Simulation summary

RPBE at r2SCAN's lattice run on wurtzite aluminum nitride in P6₃mc, complex of a vacant N site and C incorporated on the N sublattice, Cs-symmetric defect, net charge +2 finished: mean C–Al distance (defect C to 2 Al neighbours) = 1.879 Å